DFT results

| Formula | Space group | System | Method | Result |
|---|---|---|---|---|
| CuIn2 | I41/acd, No. 142 | neutral Cu-on-In antisite (CuIn) (10-fold site), 24-atom supercell, In-rich conditions | GGA-PBEsol | ΔE_f 0.96 eV |
| Ca2AuZn4Si3 | P-4m2, No. 115 | neutral Au interstitial (Au_i), periodic cell with 30 atoms | r2SCAN+SOC | DOS within ~0.4 eV of E_F 0.212 states/eV per atom |